DFT results

compound	case	functional	remark	C_Q(²H) [MHz]	η (EFG)
amorphous InGaZnO4 of low density (4.75 g/cm³)	H atom (neighbours Ga at 1.60 Å (which has 3 O), Zn at 2.03 Å (4 O); nearest O at 2.49 and 2.70 Å) at an O vacancy holding one H (charge +1; as H on metal; the missing O was bonded to 2 In, 1 Ga and 1 Zn; nearest metals Zn at 2.1 Å, Ga at 2.2 Å, In at 2.6 Å, In at 2.7 Å and Ga at 3.3 Å)	r²SCAN	such values missed their lab check, which had only other elements; a learned potential made the glass	0.073	0.12
amorphous In-Ga-Zn oxide (In:Ga:Zn = 10:1:1)	H atom (neighbours In at 1.89 Å (which has 4 O), In at 1.93 Å (5 O); nearest O at 2.55 and 2.57 Å; H at 2.07 Å) at an O vacancy holding two H (charge 0; as two H on metals; the missing O was bonded to 2 In, 1 Ga and 1 Zn; nearest metals Ga at 2.2 Å, Zn at 2.2 Å, In at 2.2 Å, In at 2.3 Å and In at 3.6 Å)	HSE06 on r2SCAN geometries	such values missed their lab check, which had only other elements; a learned potential made the glass	0.043	0.63